First-principles data

Compound & Symmetry & Case & Method & Result \\
\hline
InZn$_{3}$ScO$_{6}$ & R3m, No. 160 & - & r2SCAN+rVV10 & calculated electronic band gap 1.80 eV \\
cubic inverse perovskite Sr$_{3}$SiO & - & - & DFT (r2SCAN) & length of lattice vector a 5.043 Å; D$_{calc}$ 3.975 g/cc; mean nearest-neighbor separation 2.730 Å; mean interatomic distance between silicon and its 12 nearest neighbouring atoms 3.566 Å \\
TeSe$_{3}$O$_{12}$ & P2, No. 3 & - & CHGNet 0.3.0 (machine-learned potential) & volume 11.9 Å³/atom \\
W$_{4}$TaHf & Cmmm, No. 65 & - & optB88-vdW & volume 17.1 Å³/atom \\
fluorite-type Al$_{2}$Pt & Fm-3m, No. 225 & -2.4% uniaxial strain along [001] & DFT (r2SCAN) & lowest zone-center optical phonon frequency (negative if imaginary) 239.4 cm⁻¹ \\
W$_{2}$SiGe & Cmmm, No. 65 & on the lattice of Ti2SiGe & DFT-LDA & near-Fermi-level density of states (DOS, window half-width ≈ 0.2 eV) 0.763 states/eV per atom; average electron speed at the Fermi level 5.460 10⁵ m/s \\
SrCaAg4 & Cm & - & OFR2 & near-Fermi-level density of states (DOS, window half-width ≈ 0.4 eV) 0.386 states/eV per atom \\
Ba2Sr2CuPdO4Se2 & I-4m2 & - & hybrid DFT (HSE06) & calculated electronic band gap 0.00 eV \\